Calculations on a near-interface oxygen interstitial in Al₂O₃/4H-SiC(0001) (0.4 Å into the amorphous Al2O3 from interface 2, the C face, (000-1), of 4H-SiC against Al2O3, bonded to 3 Si at charge +2, bonded to 2 Al + 1 C at charge -2) with HISS (remark: one site in one model; a metastable level in HSE06; includes a wider rearrangement of the stack; the defect moves or rebonds away from this site; its depth differs with its charge; the same calculation in HSE06 missed its lab check) yield a transition level above valence band of 4H-SiC (+2/+1) of 2.24 eV and a transition level above valence band of 4H-SiC (+1/0) of 1.63 eV.
Calculations on one Si guest atom on free-standing monolayer 1H-WSe₂ with a top-and-bottom pair of V_Se (closest possible) (at the penetration transition state) with r2SCAN+rVV10 (remark: bonds of the sheet break open) yield a net spin moment of 0.00 μB.
With RPBE//rev-vdW-DF2, we obtain for H loss from cyclo[CH(O)CH₂CH₂CHCHCH₂CH₂CH]* to the surface, giving cyclo[CCH(O)CH₂CH₂CHCHCH₂CH₂]* + H*, on Rh(100) an activation barrier from the adsorbed reactant of 0.12 eV.
With transition-state theory on HSE06-D3(BJ)//r2SCAN+rVV10 with a ωB97M-V cluster correction, we obtain for the etch step (*Ge)2(*GeH)GeH + HF(g) → (*Ge)2GeHF + *GeH2 (HF breaking the Ge-Ge dimer bond) on Ge(100)-(2×1), with one H on each dimer atom (1.28 nm² cell) (remark: r2SCAN+rVV10 missed its lab check on barriers) a log10 of the rate constant of crossing the barrier in s⁻¹ (from the adsorbed state, 25 °C) of -13.8 and a log10 of the rate constant of crossing the barrier in s⁻¹ (from the adsorbed state, 250 °C) of -2.6.
Calculations on the step RuO₄* → RuO₃* + O* on O-precovered CsCl-type RuSi(110) (Ru/Si termination, 12.3 O nm⁻²) (in-plane cell area 0.97 nm²) with harmonic transition-state theory on RPBE//rev-vdW-DF2 (remark: the layer has a lower arrangement that the search missed; the barrier may be too high, as the path starts above the reactants' lowest state; the surface itself rearranges; the layer rearranges into a higher form than its reference, and a lower one may exist; the search may have missed a lower arrangement of the layer; may include a further rebuilding of the surface; any barrier to entering the layer is left out; an earlier saddle may be higher; may be too fast, as any rise to the separated fragments isn't counted) yield a log10 of the reaction probability per collision from the gas (300 °C, if the layer doesn't block it) of 0.0.
With PBEsol on HSE06 geometries, we obtain for a Mn atom occupying an In lattice site in indium monophosphide (charge -1, spin 5/2, about Td symmetry, nucleus: P with 1 Mn at 2.48 Å and 3 In at 2.54 Å, 2.48 Å from the atom with the most spin, mean of 4 alike) a net spin on the atom (in its Voronoi cell) of 0.047 electrons.
Calculations on a vanadium atom occupying a Si lattice site in hafnon (hafnium(IV) silicate) (chemical potentials referenced to the elemental phases) with rev-vdW-DF2 with HSE06 band edges (remark: not checked against measurements) yield a formation energy with Fermi level in mid gap of 2.32 eV and a most stable charge with Fermi level in mid gap of 1 e.
With HSE06, we obtain for Mo in an interstitial position in zirconium(IV) silicate [No. 141] (lowest-energy structure on the migration pathway) (remark: the supercell may bias an open shell's anisotropy; not checked against measurements) a lowest principal value of the elastic dipole (positive if it expands the crystal) (charge +2, Fermi level at the valence band top) of 12.5 eV, a middle principal value of the elastic dipole (positive if it expands the crystal) (charge +2, Fermi level at the valence band top) of 12.7 eV and a highest principal value of the elastic dipole (positive if it expands the crystal) (charge +2, Fermi level at the valence band top) of 25.4 eV.
Calculations on the transition state of the gas-phase ligand exchange GeCl4 + GeH4 → GeHCl3 + GeH3Cl (singlet path) with ωB97X-D3(BJ) yield a magnitude of the imaginary frequency of 309 cm-1, a Ge-Ge distance (additional bond between the two reactants) of 3.16 Å, a Ge-Ge Mayer bond order (additional bond between the two reactants) of 0.13 and a total Hirshfeld charge on the first reactant's atoms of -0.15 e.
Calculations on polar α-In₂Se₃-type monolayer Al₂Se₃ covered with a monolayer of SnS₂ (1×1 on 1×1 unit cells, mismatch taken up by the polar layer, its dipole directed away from SnS₂, which is on the side with sixfold coordination) with HSE06 on r2SCAN+rVV10 geometries (remark: not checked against measurements) yield a valence band maximum relative to the vacuum above (at 0.17 of the way from Γ to M) of -6.923 eV, a share of the valence band maximum on layer 1 from the bottom of 100 %, a share of the valence band maximum on layer 2 from the bottom of 0.00 %, a conduction band minimum relative to the vacuum above (at M) of -4.965 eV, a share of the conduction band minimum on layer 1 from the bottom of 8 % and a share of the conduction band minimum on layer 2 from the bottom of 92 %.
With PBEsol, we obtain for the band of the rock of CH3 bonded to C (4 modes per cell) at the reacting site after the step Ru(dmbd)(CO)3 → Ru(dmbd)(CO)2* + CO* (dmbd = 2,3-dimethylbutadiene) on clean Mo(110) surface (in-plane cell area of 1.1 nm²) (remark: such values missed their lab check in r2SCAN+rVV10; the product may have lower forms) a harmonic wavenumber (intensity-weighted mean) of 985 cm-1.
With optB86b-vdW on r2SCAN geometries, we obtain for vacancy-assisted Nb migration in tantalum diboride [No. 191] (Ta-site substitutional–vacancy pair, vacancy also on the Ta site) (remark: the same calculation in r2SCAN missed its lab check) an activation energy of diffusion at a fixed vacancy concentration of 6.10 eV.
With HSE06, we obtain for hydrogen interstitial near the interface between orthorhombic Hf₀.₅Zr₀.₅O₂(100) and amorphous Al₂O₃ (depth of 2.1 Å in amorphous Al₂O₃ from interface 2, 1 O neighbor(s) in charge state +1, 1 Al neighbor(s) in charge state -1) (remark: one site in one model) a net spin moment (charge state -1) of 0.00 μB, a length of the H atom's shortest bond, to Al (charge state -1) of 1.704 Å and an intrinsic atomic orbital (IAO) charge of the H atom (charge state -1) of -0.30 e.
Calculations on interstitial oxygen near the interface between HfO₂ and Si(001) (0.6 Å into the Si from interface 2, the lower (001) face of Si against HfO2, bonded to 2 Si at charge 0, bonded to 1 Hf + 1 Si at charge -2, Fermi level at the VBM of Si, against O2 molecules) with HSE06 (remark: one site in one model; includes a wider rearrangement of the stack; its rebonding leaves an atom further out short of a bond; the defect moves or rebonds away from this site; its depth differs with its charge; not checked against measurements) yield a formation energy (charge -1) of -2.11 eV.
With RPBE, we obtain for O diffusion along the coincidence interface of W(110) with N-terminated TiN(111) (14:13 lattice match, 0.8° rotation, strains of 0.8% and -2.2% in TiN) (remark: the same calculation in r2SCAN missed its lab check; an idealized interface) a segregation energy from its most stable site in bulk W (negative if bound) of -2.54 eV.
With one-shot HSE06 on r2SCAN+rVV10 orbitals and geometries, we obtain for a freestanding (001)-oriented film of θ-phase Al₂O₃ (C2/m, 6 cation layers thick) (clean surfaces, biaxial strain ε = -2%, indices of the 11.8 × 2.9 × 5.6 Å bulk cell) (remark: not checked against measurements; the k-mesh can miss a band edge) an electron affinity (from the bulk band edge, mean of both faces) of 4.39 eV.